Calculated properties

Ta3Co5 (Cmmm), -3.6% uniaxial strain along [010], other dimensions held by r²SCAN (remark: doubtful) => strain energy 20.56 meV/atom
YVO3 (Pm-3m) by PBEsol => D_calc 5.821 g/cc, average nearest-neighbor distance 2.041 Å, a-axis lattice constant 3.770 Å, mean distance between the yttrium site and the 12 closest atoms 2.666 Å
Sc2FeAl4Ga2 (I4/mmm) by vdW-DF-cx => E_f -0.5 eV atom⁻¹
BaYPdNiO5 (P4mm), at 5 GPa by SOGGA => D(E) averaged from about 0.2 eV below to about 0.2 eV above EF 0.261 states/eV per atom
Ta3Mn2Ag (P4/mmm) by HSE06 => mean atomic volume 15 Å³/atom
KFeSe2 (C2/c), +0.75% biaxial strain in the (001) plane by TASK => magnetization M 0.0 μ_B/atom
Ba2Si3O8 (dibarium trisilicate) (P21), +0.75% biaxial strain in the (001) plane by HSEsol+SOC (remark: doubtful) => hole effective mass (harmonic mean over directions) 4.902 m0
Ta6Pd7 (R-3m), on the lattice of Ta6Ni7 by LDA => D(E) averaged from about 0.4 eV below to about 0.4 eV above EF 0.782 states/eV per atom
SrPdP2O6 (R3) by PBEsol (remark: doubtful) => static εr 7
VAu (P4/mmm) by PBEsol+SOC => D(E) averaged from about 0.2 eV below to about 0.2 eV above EF 1.302 states/eV per atom, Fermi-surface average of vF 3.249 10⁵ m/s
Fe5Si (C2/m), no spin by r²SCAN => D(E) averaged from about 0.2 eV below to about 0.2 eV above EF 1.500 states/eV per atom, energy relative to the ferromagnetically initialized state 716.5 meV per Fe atom
CrAg5 (Cmmm), spins up-up-down by MS-B86bl => calculated band gap 0.0 eV
L21 Ni2CuSn, +1.5% shear strain between [110] and [001] by LDA => D(E) averaged from about 0.2 eV below to about 0.2 eV above EF 0.535 states/eV per atom, Fermi-surface average of vF 6.266 10⁵ m/s
TiTe3 (P4/mmm), +2% biaxial strain in the (110) plane, other dimensions held by HSE06 => D(E) averaged from about 0.2 eV below to about 0.2 eV above EF 0.286 states/eV per atom, spin polarization ratio near the Fermi energy 22.46 %, largest local magnetic moment (spin contribution) 1.633 Bohr magnetons
Cs2NaRhF6 (Fm-3m) by PBEsol => electron effective mass m* 1.87 m0
RbVCl6 (C2/m) by sX-LDA => calculated lowest direct band-gap energy E_dir 1.780 eV
Co4PtNiAl2 (Cmmm) by PBEsol => a-axis lattice constant 5.065 Å, lattice constant b 7.230 Å, lattice constant c 5.093 Å, D_calc 9.677 g/cc, average nearest-neighbor distance 2.472 Å
Cs2AuBi (Cmcm), +3% biaxial strain in the (100) plane by HSE06 => longest Bi–neighbour distance in the first coordination sphere 2.760 Å, εzz (z normal to the (100) plane) -1.150 %
Y4SnBiS2 (P2/m) by PBEsol => K0 73 GPa
NiAl2Cu5 (Pmmm) by SG4 => mean atomic volume 12 Å³/atom
Sn2MoS2Se4 (P3m1) by rev-vdW-DF2 => D(E) averaged from about 0.2 eV below to about 0.2 eV above EF 0.369 states/eV per atom
Lu3AlTe6 (R-3) by MACE-MPA-0 (machine-learned potential) => softest optical mode frequency at q = 0 (negative if unstable) 42.25 cm-1
BaSrPdAg3Ga4 (I212121), +3% uniaxial strain along [001] by r²SCAN => mean atomic volume 22 Å³/atom
YPd4Cu2Si (R-3m), +1.5% biaxial strain in the (0001) plane by WC => calculated band gap 0.0 eV